r2SCAN+rVV10 run on Si(100)-2×1 with the dangling bond of every dimer atom saturated by one F, etch step (*Si)SiF3 + Cl2(g) → *SiCl + SiClF3(g) (Cl2 breaking the last Si-Si back bond; once the site has reacted with 2 F2), periodic slab with a lateral area of 1.18 nm² (remark: may include the relief of strain in an etched pit) finished: Δμ per cell along the outward normal (final minus initial surface, any gaseous product removed) = 0.06 e Å